Computed values

r2SCAN predicts that Y3NiZn in Fmmm has a mean Bader charge (Y) of 1.27 e, a mean Bader charge (Ni) of -2.18 e and a mean Bader charge (Zn) of -1.62 e.

r2SCAN + spin-orbit coupling gives Na2CrO4·4H2O in P21/c a valence spin splitting of 0.00 meV, a valence spin splitting coefficient α of 0.00 eV Å, a conduction spin splitting of 0.00 meV and a conduction spin splitting coefficient α of 0.00 eV Å.

r2SCAN shifted to the HSE06 gap + spin-orbit coupling gives Ca4PbSn in P4/mmm, no. 123 a refractive index at 589 nm (across c) of 3.41 and a refractive index at 589 nm (along c) of 3.37.

r2SCAN+rVV10 gives Cl6Cu2K2Pd in C2/m, no. 12 a volume of 23.6 Å³/atom.

r2SCAN gives SnTa2V3 in P63/mmc, no. 194 a mean Bader basin volume (Ta) of 18.1 Å³, a mean Bader basin volume (V) of 13.0 Å³ and a mean Bader basin volume (Sn) of 20.8 Å³.

r2SCAN+U predicts that ganomalite (Ca5MnO33Pb9Si9) has a sizes of spin moments (with spin-orbit coupling, Mn) of 4.32 μB and a net spin moment (with spin-orbit coupling) of 5.00 μB per formula unit.

r2SCAN shifted to the HSE06 gap gives Bi6Cr2O15 in Ccc2 an onset of direct absorption at 1 per μm of 3.56 eV, a calculated onset above band gap of 0.12 eV, an onset of direct absorption at 10 per μm of 3.75 eV, a direct absorption at 589 nm of 0.00 per μm and an efficiency of an ideal solar cell 0.5 μm thick by direct absorption of 1.1 %.

r2SCAN+rVV10 gives Br4GeTl2 in C2/m, no. 12 a volume of 30.9 Å³/atom.

r2SCAN predicts that CaLa2Mg9 in R-3m, no. 166 has an absorption of a small sphere in water (400 to 700 nm) of 19 μm²/μm³ and an absorption of a small sphere in water (700 to 1350 nm) of 4.5 μm²/μm³.

r2SCAN predicts that BaSrZn2 in P4/mmm, no. 123 has a resistivity times mean free path along worst axis of 16.5 ×10⁻¹⁶ Ω m².

r2SCAN+rVV10 shifted to the HSE06 gap predicts that Cl10FeGd6 in P-1, no. 2 has a refractive index at 589 nm (at 11° from b) of 2.20, a refractive index at 589 nm (at 30° from a) of 2.45 and a refractive index at 589 nm (at 16° from c) of 2.82.

r2SCAN predicts that Ag3Pd6Ta in P21/m, no. 11 has a states at the Fermi level per eV per atom of its element (Ta 5d) of 0.85, a states at the Fermi level per eV per atom of its element (Pd 4d) of 0.25 and a states at the Fermi level per eV per atom of its element (Ag 4d) of 0.064.

r2SCAN + spin-orbit coupling predicts that Sr2Ta2O7 (strontium pyrotantalate) in Cmcm, no. 63 has a valence spin splitting of 0.00 meV, a valence spin splitting coefficient α of 0.00 eV Å, a conduction spin splitting of 0.00 meV and a conduction spin splitting coefficient α of 0.00 eV Å.

r2SCAN predicts that Ca3IrIn3Ge2 in P-62m has a volume of 22.8 Å³/atom.

r2SCAN predicts that Cu5In7Sc in Imm2, no. 44 has a states at the Fermi level of 0.26 per eV per atom.

r2SCAN+rVV10 predicts that AuCs4FS in I4mm, no. 107 has an electron density of states mass of 3.0 m_e, an effective density of conduction states at 300 K of 1.3e+20 per cm³, a distance to the next conduction band of 1.16 eV, a hole mass of 7.5 m_e, a hole density of states mass of 12 m_e and an effective density of valence states at 300 K of 1e+21 per cm³.